According to transition-state theory on r2SCAN+rVV10, the reaction Hf(NMe2)4 → C8H23HfN4* + H* (by C-H scission; Hf(NMe2)4 = tetrakis(dimethylamido)hafnium) at a full inhibitor layer of ethanethiol (bound by EtSH → C2H5S* + ½ H2; 6.3 per nm²), less one molecule per cell, on bare Ru(0001) (1.57 nm² cell, gas at 10 Pa) (remark: not checked against measurements; a product has no bond to the surface, and might desorb; assumes that the H is carried off; with estimated vibrations) has a log10 of the net turnover frequency in s⁻¹ at 150 °C, neglecting competing reactions of -17.7, a log10 of the net turnover frequency in s⁻¹ at 250 °C, neglecting competing reactions of -15.6 and a log10 of the net turnover frequency in s⁻¹ at 350 °C, neglecting competing reactions of -14.1.
According to transition-state theory on HSE06-D3(BJ)//r2SCAN+rVV10, the reaction O-H* + Ru(tmm)(CO)3 → O-Ru(CO)3(tmm·H)* (Ru(tmm)(CO)3 = tricarbonyl(trimethylenemethane)ruthenium) at a full inhibitor layer of methanesulfonic acid (bound by MeSO3H + OH* → CH3SO3* + H2O; 0.7 per nm²) on SiOCH, modeled as methylated amorphous SiO₂ with 2.8 Si-CH₃ and 1.4 OH per nm² (1.45 nm² cell, gas at 10 Pa) (remark: not checked against measurements; one patch of a glass that a learned potential made; the product can fall back, so it assumes a further step that takes 1 s; the slab may have a lower form; with estimated vibrations) has a log10 of the net turnover frequency in s⁻¹ at 150 °C, neglecting competing reactions of -27.1, a log10 of the net turnover frequency in s⁻¹ at 250 °C, neglecting competing reactions of -24.5 and a log10 of the net turnover frequency in s⁻¹ at 350 °C, neglecting competing reactions of -22.8.
At the transition-state theory on rev-vdW-DF2//r2SCAN+rVV10 level, the reaction MoF6 → MoF5* + F* at a full inhibitor layer of ethanol (bound by EtOH + OH* → C2H5O* + H2O; 5.4 per nm²) on amorphous Al2O3 with 7.2 OH per nm² (1.11 nm² cell, gas at 10 Pa) (remark: not checked against measurements; one patch of a glass that a learned potential made; the product can fall back, so it assumes a further step that takes 1 s; the slab has a lower form; with estimated vibrations) shows a log10 of the net turnover frequency in s⁻¹ at 250 °C, neglecting competing reactions of -16.0, a log10 of the net turnover frequency in s⁻¹ at 400 °C, neglecting competing reactions of -15.3 and a log10 of the net turnover frequency in s⁻¹ at 550 °C, neglecting competing reactions of -14.8.
According to transition-state theory on optB88-vdW//r2SCAN+rVV10, the reaction [C2F3O2]* + Hf(NMe2)4 → NMe2* + [C2F3O2]Hf(NMe2)3 (Hf(NMe2)4 = tetrakis(dimethylamido)hafnium) at a full inhibitor layer of CF3COOH (bound by CF3COOH + NH2* → C2O2F3* + NH3; 3.4 per nm²), less one molecule per cell, on amorphous Si₃N₄ with 4.3×10¹⁴ cm⁻² NH₂ and 4.3×10¹⁴ cm⁻² NH (1.16 nm² cell, gas at 10 Pa) (remark: not checked against measurements; an unconfirmed saddle; its edge-sharing tetrahedra may be unusually reactive; one patch of a glass that a learned potential made; the slab has a lower form; with estimated vibrations) has a log10 of the net turnover frequency in s⁻¹ at 150 °C, neglecting competing reactions of -19.8, a log10 of the net turnover frequency in s⁻¹ at 250 °C, neglecting competing reactions of -17.1 and a log10 of the net turnover frequency in s⁻¹ at 350 °C, neglecting competing reactions of -15.3.
According to transition-state theory on optB88-vdW//r2SCAN+rVV10, the reaction Hf(OiPr)4 → C12H27HfO4* + H* (by C-H scission; Hf(OiPr)4 = tetraisopropoxohafnium) on bare W(110) slab (1.48 nm² cell, gas at 10 Pa) (remark: r2SCAN+rVV10 missed its lab check on sticking probabilities; with estimated vibrations) has a log10 of the net turnover frequency in s⁻¹ at 150 °C, neglecting competing reactions of 4.1, a log10 of the net turnover frequency in s⁻¹ at 250 °C, neglecting competing reactions of 4.1, a log10 of the net turnover frequency in s⁻¹ at 350 °C, neglecting competing reactions of 4.0 and a log10 of the net turnover frequency in s⁻¹ at 450 °C, neglecting competing reactions of 4.0.
According to transition-state theory on rev-vdW-DF2//r2SCAN+rVV10, the reaction Mo(cht)(CO)3 → Mo(cht)(CO)2* + CO* (Mo(cht)(CO)3 = tricarbonyl(cycloheptatriene)molybdenum) on bare Mo(110) slab (1.12 nm² cell, gas at 10 Pa) (remark: this method missed its lab check on sticking probabilities; a higher saddle may lie on the way; the adsorbed molecule has a nearly broken bond; the product can fall back, so it assumes a further step that takes 1 s) has a log10 of the net turnover frequency in s⁻¹ at 150 °C, neglecting competing reactions of 1.5, a log10 of the net turnover frequency in s⁻¹ at 250 °C, neglecting competing reactions of 1.2, a log10 of the net turnover frequency in s⁻¹ at 350 °C, neglecting competing reactions of 1.0 and a log10 of the net turnover frequency in s⁻¹ at 450 °C, neglecting competing reactions of 0.9.
According to transition-state theory on HSE06-D3(BJ)//r2SCAN+rVV10, the reaction [C4H10O3P]H* + MoCl5 → [C4H10O3P]MoCl4* + HCl at a full inhibitor layer of butylphosphonic acid (bound by BuPO3H2 + OH* → PC4H10O3* + H2O; 3.3 per nm²) on amorphous HfO₂ surface with an OH density of 6.7 nm⁻² (1.19 nm² cell, gas at 10 Pa) (remark: not checked against measurements; an unconfirmed saddle; one patch of a glass that a learned potential made; the separated products may be too high; with estimated vibrations) has a log10 of the net turnover frequency in s⁻¹ at 250 °C, neglecting competing reactions of -3.0, a log10 of the net turnover frequency in s⁻¹ at 400 °C, neglecting competing reactions of -2.5 and a log10 of the net turnover frequency in s⁻¹ at 550 °C, neglecting competing reactions of -2.1.